| crystal | space group | case | functional | remark | top zone-centre optical mode [cm⁻¹] |
|---|---|---|---|---|---|
| Mg2SnSe4 | Cmc21 | - | MACE-MPA-0 (machine-learned potential) | without LO-TO splitting | 251 |
| ScAsS | P4/nmm, no. 129 | - | DFT-PBEsol | without LO-TO splitting | 284 |
| C$_{10}$H$_6$O$_6$ | C2/c, no. 15 | under an applied pressure of 6 GPa | PET-OMAD-S+D3(BJ) (machine-learned potential) | without LO-TO splitting | 3259 |
| Co$_2$AlCu | P4mm, no. 99 | - | DFT (LDA) | without LO-TO splitting | 341 |
| Sr$_2$Pd$_3$MgBi$_4$ | P-4m2, no. 115 | - | DFT-PBEsol | without LO-TO splitting | 248 |
| Fe$_2$PtAgNi$_4$ | P4/mmm, no. 123 | - | DFT-r2SCAN | without LO-TO splitting | 256 |
| Bi3SbSTe5 | R3m | - | PET-OMat-S+D3(BJ) (machine-learned potential) | without LO-TO splitting | 205 |
| In3AlO | Pm-3m | - | MACE-MPA-0 (machine-learned potential) | without LO-TO splitting | 218 |
| YGa$_3$ | Pm-3m, no. 221 | -2% equibiaxial strain in (001) | DFT-PBEsol | without LO-TO splitting | 226 |
| InNi$_2$Al | P4/mmm, no. 123 | - | DFT-PBEsol | without LO-TO splitting | 313 |
| Sc4GaC2Sb | P-6m2 | - | DFT-PBEsol | without LO-TO splitting | 557 |
| Sn$_4$ZnTe$_5$ | R-3m, no. 166 | - | PET-OMat-S (machine-learned potential) | without LO-TO splitting | 134 |
| Cd$_2$Hg$_3$Te$_5$ | R3m, no. 160 | - | Stillinger-Weber (force field) | without LO-TO splitting | 198 |
| Mo$_6$SnGa | P4/mmm, no. 123 | - | PET-MAD-S 1.6 (machine-learned potential) | without LO-TO splitting | 251 |
| Ni$_3$AgCu$_2$ | P3m1, no. 156 | - | MACE-MPA-0 (machine-learned potential) | without LO-TO splitting | 260 |
| Sr2MgS3 | P-3m1 | - | DFT-PBEsol | without LO-TO splitting | 312 |
| Nb$_2$V$_3$Pt | Cmmm, no. 65 | - | SevenNet-l3i5 (machine-learned potential) | without LO-TO splitting | 203 |
| ReMoPSb$_3$ | Cm, no. 8 | - | MACE-MPA-0 (machine-learned potential) | without LO-TO splitting | 260 |
| Sr$_3$In$_2$SnGe | Imm2, no. 44 | - | PET-OMat-S (machine-learned potential) | without LO-TO splitting | 184 |
| As$_2$S$_2$Se | R3m, no. 160 | - | rev-vdW-DF2 | without LO-TO splitting | 303 |
| Li$_2$InGaSe$_4$ | I-42m, no. 121 | - | PET-OMAD-S (machine-learned potential) | without LO-TO splitting | 409 |
| GaAl$_6$P$_7$ | R3m, no. 160 | - | MACE-MPA-0 (machine-learned potential) | without LO-TO splitting | 449 |
| LaMnCuP$_2$ | F222, no. 22 | - | MACE-MPA-0 (machine-learned potential) | without LO-TO splitting | 293 |
| Pt$_4$Cu$_2$InGa | P4/mmm, no. 123 | - | PET-MAD-S 1.6 (machine-learned potential) | without LO-TO splitting | 221 |
| C15 LaNi$_2$ | Fd-3m, no. 227 | - | DFT-r2SCAN | without LO-TO splitting | 215 |
| K$_2$SrCd$_2$Te$_4$ | C2/m, no. 12 | - | PET-OMat-S (machine-learned potential) | without LO-TO splitting | 158 |
| In$_4$AlP$_4$Sb | Imm2, no. 44 | - | DFT-PBEsol | without LO-TO splitting | 385 |
| BaAuBiS3 | P21/m | - | MACE-MPA-0 (machine-learned potential) | without LO-TO splitting | 270 |
| SrAg2IrF8 | P2/m | - | SevenNet-l3i5 (machine-learned potential) | doubtful: it relaxed to a cell whose proportions differ from the given one's by over 8%; without LO-TO splitting | 536 |
| TiTa$_2$Si$_2$ | P4/mbm, no. 127 | - | MACE-MPA-0 (machine-learned potential) | without LO-TO splitting | 452 |
| C$_3$H$_{20}$N$_4$S$_{10}$ | Fmm2, no. 42 | under an applied pressure of 1.5 GPa | r2SCAN+D3(BJ) | without LO-TO splitting | 3202 |
| Ni2FeCo | I-4m2 | - | DFT-PBEsol | without LO-TO splitting | 272 |